Calculated properties

HfSi3O8 (C2, No. 5) was studied in GGA-PBE, where its electron effective mass equals 0.62 electron masses.
tetragonal SrSnO3 (I4/mcm) (+3% biaxial strain in the (100) plane) was studied in GGA-PBEsol, where its electron effective mass equals 0.28 electron masses.
Within revPBE, Ge3Si3N8 (Pm) (+1.5% biaxial strain in the (001) plane) is found to have an electron effective mass of 0.42 electron masses.
Within DFT-LDA, MgCdZn2O4 (Pm) is found to have an electron effective mass of 0.14 electron masses.
Within TPSS, CaPbHf2O6 (P4/mmm, No. 123) (at the lattice parameters of SrPbHf2O6) (remark: doubtful) is found to have an electron effective mass of 0.46 electron masses.
Within PBE+D3(BJ), BiNbBr8 (C2/m, No. 12) (remark: doubtful) is found to have an electron effective mass of 0.61 electron masses.
Within DFT-LDA, PbSiC2 (P-4m2) is found to have an electron effective mass of 0.29 electron masses.
Within DFT-LDA, 8H-ZnS (-1.5% equibiaxial strain in (10-10), other strain components zero) is found to have an electron effective mass of 0.16 electron masses. Measurements on unstrained ZnS (phase not stated) find an electron mass of 0.28 m_e (at Γ).
InBN2 (P3m1) was studied in GGA-PBEsol, where its electron effective mass equals 0.16 electron masses.
Within r²SCAN, RbAgO (I4/mmm, No. 139) (under biaxial strain of -1% in the (100) plane) is found to have an electron effective mass of 0.56 electron masses.
Within GGA-PBE, NaSb (P21/c, No. 14) (-3% [100] uniaxial strain) is found to have an electron effective mass of 0.25 electron masses.
HfZr3O8 (P-4m2, No. 115) was studied in revPBE, where its electron effective mass equals 0.88 electron masses.
Ge5STe4 (Cm, No. 8) (+2.4% equibiaxial strain in (001), other strain components zero) was studied in GLLB-SC, where its electron effective mass equals 0.26 electron masses.
Y2TaNbO8 (C2, No. 5) (-2.25% equibiaxial strain in (100), other strain components zero) was studied in GGA-PBEsol (remark: doubtful), where its electron effective mass equals 1.95 electron masses.
Al2TeSe (R3m, No. 160) was studied in PBE+D3(BJ), where its electron effective mass equals 0.37 electron masses.
Within rSCAN, MgCdZn3S5 (R3m, No. 160) is found to have an electron effective mass of 0.21 electron masses.